First-principles data

* MoN (space group Pnma), interstitial F, under 1 bar of F2, if no compound forms: RPBE on rescaled r2SCAN geometries (remark: not checked against measurements; the defect's cell may have distorted, which slightly raises its energy) base-10 logarithm of the solid solubility of fluorine at 100 °C in atoms per matrix atom -33.4, base-10 logarithm of the solid solubility of fluorine at 400 °C in atoms per matrix atom -20.8, base-10 logarithm of the solid solubility of fluorine at 800 °C in atoms per matrix atom -14.9